Simulation summary

gas-phase reaction Nb(NH2)3Cl2 + NH3 → Nb(NH2)4Cl + HCl by collision-limit rate theory on ωB97M-V//ωB97X-D3(BJ) (remark: this method missed its lab check on rates; no saddle was found, and the real rate may be far lower; a second search found a slower path, over a saddle) -> common logarithm of an upper bound on the high-pressure-limit reaction probability per collision at 100 °C -9.4, common logarithm of an upper bound on the high-pressure-limit reaction probability per collision at 200 °C -7.6, common logarithm of an upper bound on the high-pressure-limit reaction probability per collision at 300 °C -6.4, common logarithm of an upper bound on the high-pressure-limit reaction probability per collision at 400 °C -5.5
gas-phase reaction Ga(CH3O)2F + CH3OH → Ga(CH3O)3 + HF by collision-limit rate theory on ωB97M-V//ωB97X-D3(BJ) (remark: this method missed its lab check on rates; no saddle was found, and the real rate may be far lower) -> common logarithm of an upper bound on the high-pressure-limit reaction probability per collision at 100 °C -4.9, common logarithm of an upper bound on the high-pressure-limit reaction probability per collision at 200 °C -4.1, common logarithm of an upper bound on the high-pressure-limit reaction probability per collision at 300 °C -3.6, common logarithm of an upper bound on the high-pressure-limit reaction probability per collision at 400 °C -3.2
gas-phase reaction ScCl3 + HBr → ScBrCl2 + HCl by collision-limit rate theory on ωB97M-V//ωB97X-D3(BJ) (remark: this method missed its lab check on rates; no saddle was found, and the real rate may be far lower) -> common logarithm of an upper bound on the high-pressure-limit reaction probability per collision at 100 °C -0.1, common logarithm of an upper bound on the high-pressure-limit reaction probability per collision at 200 °C -0.1, common logarithm of an upper bound on the high-pressure-limit reaction probability per collision at 300 °C -0.1, common logarithm of an upper bound on the high-pressure-limit reaction probability per collision at 400 °C -0.1
the gas-phase protolysis NiCl2 + CH3CH(CH3)OH → Ni(CH3CH(CH3)O)Cl + HCl by collision-limit rate theory on ωB97M-V//ωB97X-D3(BJ) (remark: this method missed its lab check on rates; no saddle was found, and the real rate may be far lower) -> common logarithm of an upper bound on the high-pressure-limit reaction probability per collision at 100 °C -7.4, common logarithm of an upper bound on the high-pressure-limit reaction probability per collision at 200 °C -5.8, common logarithm of an upper bound on the high-pressure-limit reaction probability per collision at 300 °C -4.8, common logarithm of an upper bound on the high-pressure-limit reaction probability per collision at 400 °C -4.1